Simulation summary

tetragonal ScPdBC [P4/nmm, #129] by r²SCAN, for the best-conducting or the mean polarisation (remark: above a zero of ε1 at 0.51 eV that is too damped to count) -> lowest plasmon resonance energy (max-conductivity or avg. polarization) 11.84 eV
CaLaGe3 [Fmmm], wavelength: 555, thickness: 200 by PBEsol, for the best-conducting or the mean polarisation (remark: above a zero of ε1 at 0.38 eV that is too damped to count) -> lowest plasmon resonance energy (max-conductivity or avg. polarization) 12.90 eV
hexagonal SrIr₃Ga₂ [P6/mmm, #191] by r²SCAN, for the best-conducting or the mean polarisation (remark: above a zero of ε1 at 5.15 eV that is too damped to count) -> lowest plasmon resonance energy (max-conductivity or avg. polarization) 14.37 eV
Nd2Cu2Cd [Cmmm] by r²SCAN, for the best-conducting or the mean polarisation (remark: above a zero of ε1 at 4.16 eV that is too damped to count) -> lowest plasmon resonance energy (max-conductivity or avg. polarization) 12.17 eV
C36 Laves phase MgNi₂, wavelength: 1000, thickness: 10 by r²SCAN+rVV10, for the best-conducting or the mean polarisation (remark: above a zero of ε1 at 3.73 eV that is too damped to count) -> lowest plasmon resonance energy (max-conductivity or avg. polarization) 11.42 eV
Ti2Mn3Ge [P63/mmc] by r²SCAN, for the best-conducting or the mean polarisation (remark: above a zero of ε1 at 0.52 eV that is too damped to count) -> lowest plasmon resonance energy (max-conductivity or avg. polarization) 18.71 eV
monoclinic Ta₂Cr₂C₃ [C2/m, #12], wavelength: 555, thickness: 200 by PBEsol, for the best-conducting or the mean polarisation (remark: above a zero of ε1 at 0.47 eV that is too damped to count) -> lowest plasmon resonance energy (max-conductivity or avg. polarization) 22.69 eV
Ca2ScMn6Si6 [I4/mmm] by r²SCAN, for the best-conducting or the mean polarisation (remark: above a zero of ε1 at 0.52 eV that is too damped to count) -> lowest plasmon resonance energy (max-conductivity or avg. polarization) 16.33 eV
hexagonal Th₅CSb₃ [P6₃/mcm, #193] by r²SCAN, for the best-conducting or the mean polarisation (remark: above a zero of ε1 at 1.91 eV that is too damped to count) -> lowest plasmon resonance energy (max-conductivity or avg. polarization) 15.46 eV
Ta3W [Immm] by r²SCAN, for the best-conducting or the mean polarisation (remark: above a zero of ε1 at 1.91 eV that is too damped to count) -> lowest plasmon resonance energy (max-conductivity or avg. polarization) 23.28 eV
orthorhombic Sr₂Pt₃Si₅ [Ibam, #72] by r²SCAN, for the best-conducting or the mean polarisation (remark: above a zero of ε1 at 2.92 eV that is too damped to count) -> lowest plasmon resonance energy (max-conductivity or avg. polarization) 16.50 eV
Hf5Al2C3 [R-3m], wavelength: 633, thickness: 10 by PBEsol, for the best-conducting or the mean polarisation (remark: above a zero of ε1 at 1.50 eV that is too damped to count) -> lowest plasmon resonance energy (max-conductivity or avg. polarization) 19.00 eV